Calculated properties

The (100) surface of C3H12Li2N6O7S (C2/c) (ending in H over O, from the bulk band edges) was studied in HSE, where its electron affinity equals 0.17 eV.
The (001) surface of β-GeS2 (P21/c) (ending in 3 S over 2 S, from the bulk band edges) was studied in HSE, where its electron affinity equals 3.66 eV.
the hexagonal Ba3(BO3)P(0001) surface (P63/mmc) (top layer a half layer of P, then Ba, from the bulk band edges) was studied in HSE, where its electron affinity equals 2.32 eV.
Within HSE, the trigonal CaAs2O6(10-10) surface (P-31m) (top layer 2 O, then As, from the bulk band edges) is found to have an electron affinity of 4.37 eV.
The (101) surface of chalcopyrite MgSiAs2 (I-42d) (ending in half a plane of As over Mg, from the bulk band edges) was studied in r²SCAN, where its electron affinity equals 3.30 eV.
the monoclinic double perovskite Sr2CaMoO6(1 0 -1) surface (top layer O, then O and O, from the bulk band edges) was studied in HSE, where its electron affinity equals 3.27 eV.
The (31-1) surface of Mg2V3O8 (C2/m) (ending in O over O and VO, from the bulk band edges) was studied in r2SCAN+U, where its electron affinity equals 4.69 eV.
Within HSE, the (0001) surface of Al6Ge5 (R-3c) (ending in Ge over 3 Al, from the bulk band edges) is found to have an electron affinity of 4.29 eV.